Computed values

According to PET-OMat-S (machine-learned potential), BaSrMg2Ag2 intermetallic in Fmm2 has a mixing enthalpy with respect to I4/mmm BaMgAg and I4/mmm SrMgAg of 1.513 meV per atom.